DFT results

When Pt2Mo-type MoNi2 in Immm is calculated with PET-OMat-S (machine-learned potential), the ΔH_f is -0.09 eV per atom.

When orthorhombic HfTiCr₄ in #51 (periodic 2/2 multilayer) is calculated with r²SCAN, the ΔH_f is 0.10 eV per atom.

We ran PET-OMAD-S+D3(BJ) (machine-learned potential) on a 2D form of SrH₂S₂ and found that its ΔH_f is -0.95 eV per atom.

When Sc2Hf4AsP in Amm2 (1 + 1 superlattice) is calculated with r²SCAN, the volume per atom is 20.0 Å3/atom.